{"compound": "amorphous 2:1:2 indium-gallium-zinc oxide", "system": "Ga atom (bonded to 4 O at 1.83 to 1.91 Å), defect-free, melt-quenched sample 6", "method": "r²SCAN", "remark": "such values missed their lab check; a learned potential made the glass", "⁷¹Ga quadrupolar coupling constant C_Q [MHz]": -14.1, "EFG asymmetry parameter η": 0.81}
{"compound": "migration of the Cl atom deeper into Cu at its (100) surface", "system": "Cl at 1.7 atoms/nm², initial state the most stable surface site, final state the most stable site 2.15–4.3 Å beneath the surface", "method": "rev-vdW-DF2 + harmonic transition-state theory", "remark": "not checked against measurements; a lower route may have been missed; the saddle leads to a state with a displaced host atom", "log10 k (k in s⁻¹) at 200 °C": -49.6, "log10 k (k in s⁻¹) at 300 °C": -38.9, "log10 k (k in s⁻¹) at 400 °C": -31.5}
{"compound": "TaN", "space_group": "P-6m2", "system": "dissolved In, rich limits set by the pure elements or spontaneous vacancies, ignoring other compounds", "method": "RPBE on r²SCAN geometries", "remark": "the same calculation in r2SCAN missed its lab check; may not be converged with the cell's size; this route is in doubt", "activation energy for N-vacancy-mediated diffusion at equilibrium under Ta-rich conditions, referenced to the most stable site [eV]": 10.84, "activation energy for N-vacancy-mediated diffusion at equilibrium under N-rich conditions, referenced to the most stable site [eV]": 16.51}
{"compound": "one HF molecule on unsupported graphene containing a single-hexagon pore of six vacant sites", "method": "rev-vdW-DF2 on r²SCAN+rVV10 geometries", "remark": "r2SCAN+rVV10 missed its lab check on the few such cases measured; one such state, which may not be the lowest", "relative energy of the dissociated chemisorbed state (free-gas reference) [eV]": -4.21}